Calculated properties

GGA-PBEsol gives the band of the symmetric C-H stretch of CH3 bonded to O (2 modes per cell) at the reacting site after the step O-Hf(OMe)3* + H2O → O-Hf(OH)(OMe)2* + MeOH (earlier: Hf(OMe)4 monomer binds at O-H and loses OMe as MeOH) on low-cristobalite SiO2(101) (single-silanol coverage: 4.9 nm⁻²) (cell covering 1.6 square nanometres) (remark: not checked against measurements; the product may have lower forms) an IIR per cell (E ⊥ surface) of 65 km/mol.
r²SCAN ΔSCF on r²SCAN+rVV10 geometries predicts that an O atom (bonded to H and O, and to Hf of the surface) of intact adsorbed H2O2 on OH-terminated m-HfO2(001) (7.6 bridging OH nm⁻²) (surface coverage 0.95 nm⁻²) (remark: its lab check passed, but had no case like this; less sure, as electrons probably drifted into a level that the hole pulls down) has an O 1s binding energy (referenced to the vacuum level of the adsorbate-free surface, calibrated to one measured line) of 539.94 eV, an EB(O 1s) − EB(substrate O 1s) of 4.64 eV and a final-state relaxation term in BE(O 1s) − BE(substrate O 1s) of 1.23 eV.